DFT results

According to Ziman's formula (on r²SCAN's electron-phonon coupling, with PBEsol's spin-orbit correction), Hf₂B₂N (space group R3̄m, rhombohedral) (spin-orbit: if heavy) has a (1/ρ)(dρ/dT) of the phonon-limited resistivity at room temperature in r2SCAN with any SOC correction of 0.456 % per K.